DFT results

CsLaNF (R3m), +3% strain applied along the [11-20] axis / CHGNet 0.3.0 (machine-learned potential) / strain energy: 3.276 meV/atom / axial stress under uniaxial loading (tensile positive): 1.339 GPa
ordered NaReAs0.5P0.5 (P4mm), under biaxial strain of +3% in the (001) plane / PET-OMat-S (machine-learned potential) / strain energy: 14.85 meV/atom / average in-plane stress (tensile positive): 4.390 GPa
tetragonal InTe (I4/mcm), +2.25% [001]/[100] shear strain / DFT (PBE) / strain energy: 0.610 meV/atom / shear stress: 0.259 GPa
NiFe (Pmmn), under biaxial strain of -1% in the (001) plane / PET-OMat-S (machine-learned potential) / strain energy: 2.181 meV/atom / average in-plane stress (tensile positive): -3.132 GPa
ordered Sn0.5Si0.5O2 (C2), under biaxial strain of -3% in the (100) plane / SevenNet-l3i5 (machine-learned potential) / strain energy: 5.092 meV/atom / average in-plane stress (tensile positive): -1.365 GPa
SnSi2O6 (C2), -2.4% equibiaxial strain in (001), other strain components zero / DFT (PBE) / strain energy: 4.284 meV/atom / average in-plane stress (tensile positive): -1.760 GPa
Co4Pd3Ni (Amm2), -3% equibiaxial strain in (001), other strain components zero / PET-OMat-S (machine-learned potential) / strain energy: 29.35 meV/atom / average in-plane stress (tensile positive): -12.30 GPa
TaWCo6 (P-6m2), +1.5% equibiaxial strain in (11-20), other strain components zero / EAM (force field) / strain energy: 6.631 meV/atom / average in-plane stress (tensile positive): 5.624 GPa
MgAl2H8, 2D sheet, in-plane strain: +0.5%, biaxial / DFT (r2SCAN) / strain energy: 0.010 meV/atom / average in-plane stress (tensile positive): 0.141 N/m
CoWP (Pnma), +1.8% shear strain between [001] and [100] / PET-OMAD-S (machine-learned potential) / strain energy: 1.367 meV/atom / shear stress: 2.100 GPa
TiSnS3Te (P3m1), under biaxial strain of +0.5% in the (0001) plane / PBE+D3(BJ) / strain energy: 0.341 meV/atom / average in-plane stress (tensile positive): 0.660 GPa
WNb2VO8 (Pm), +1.5% strain applied along the [100] axis / PET-OMat-S (machine-learned potential) (remark: doubtful: it relaxed to a cell whose proportions differ from the given one's by over 8%) / strain energy: 0.940 meV/atom / axial stress under uniaxial loading (tensile positive): 1.703 GPa
zinc-blende InP (F-43m), -1.2% biaxial strain in the (110) plane / DFT (PBE) / strain energy: 3.301 meV/atom / average in-plane stress (tensile positive): -1.494 GPa
Ge3Si2 (R-3m), -1.2% biaxial strain in the (0001) plane / Tersoff (force field) / strain energy: 3.916 meV/atom / average in-plane stress (tensile positive): -2.463 GPa
BaSrHf2O6 (Imm2), +3.38% shear strain between [100] and [010] / DFT (PBEsol) / strain energy: 4.316 meV/atom / shear stress: 2.939 GPa
2H-PbI2, under biaxial strain of -0.75% in the (0001) plane / PBE+D3(BJ) / strain energy: 0.390 meV/atom / average in-plane stress (tensile positive): -0.201 GPa